compound	case	theory	largest C-O bond length inside the adsorbate [Å]
Ir(C2H4)2(acac) adsorbed on Ir(211) precovered with 5.5 H per nm²	1.82 nm² cell, acac: acetylacetonate	rev-vdW-DF2	1.40